DFT results

hybrid DFT (HSE06) run on AgSbS [Pnma] finished: hole Fermi surface complexity factor (HSE06) = 1.0, HSE06 hole effective mass along the lightest direction = 0.23 m_e, largest principal hole effective mass (HSE06) = 0.75 m_e, minimum same-k energy spacing between the topmost valence band and the next near the valence band maximum in HSE06 = 0.09 eV, assured valence-band Fermi surface complexity factor Nv*K* from HSE06 = 1.0, assured m*_DOS,h (HSE06) = 0.41 m_e
r2SCAN+rVV10 run on SnCu2Te2Se [Imm2] finished: computed bandgap energy = 0.00 eV
DFT (r2SCAN) run on SnAg3Te4 [I-42m] finished: heat of formation = -0.13 eV per atom
DFT (PBEsol) run on (20-21)-oriented Al3Th surface [P63/mmc] finished: E_vac − EF = 4.03 eV